Computed values

[ωB97X-D3(BJ)] vapor-phase conversion of ReF6 to Re(N(CH3)2)F5 by protonolysis with HN(CH3)2 (byproduct HF): Re-F distance (reacting bond in the first reactant) = 1.82 Å, Re-F Mayer bond order (reacting bond in the first reactant) = 1.07, Hirshfeld charge on the Re in the first reactant = 0.92 e, H-N distance (reacting bond in the second reactant) = 1.01 Å, H-N Mayer bond order (reacting bond in the second reactant) = 0.98